Crystal & Case & Theory & Remark & log10 of the Rh(111)/HfO$_{2}$ uptake rate ratio at 150 °C & log10 of the Rh(111)/HfO$_{2}$ uptake rate ratio at 250 °C & log10 of the Rh(111)/HfO$_{2}$ uptake rate ratio at 350 °C \\
\hline
bare Rh(111) vs. a-HfO$_{2}$ (6.7 OH/nm²) & initial uptake of tetrakis(dimethylamido)hafnium with no inhibitor, at 10 Pa precursor & transition-state theory on rev-vdW-DF2//r²SCAN+rVV10 (no better than guessing on published processes) & this method missed its lab check on sticking probabilities; first steps on ideal surfaces, not a film's selectivity; one patch of a glass that a learned potential made; this approach missed its lab check on selectivity; uptake on Rh(111) may be too high & 0.0 & 0.0 & 0.2 \\